Computed values

[SCAN] monoclinic GaAl3PAs3 (Cm, No. 8), (010)-oriented surface, 8.0 Å film: EA = 4.2 eV
[RPBE] SnCu, (10-10) film, about 7 Å thick, with Al for the outermost Sn: theoretical E_gap = 0.0 eV
[PBE0+D3(BJ)-ATM] wurtzite GaSb (P63mc, No. 186), (11-20)-oriented surface, 12.8 Å film: E_vac − E_VBM = 5.2 eV [experiment: GaSb (F-43m): ionisation energy 4.8 eV (photoemission threshold)]
[PBE+D3(BJ)] monoclinic MoReS2Te2 (Cm, No. 8): E_f = -0.4 eV per atom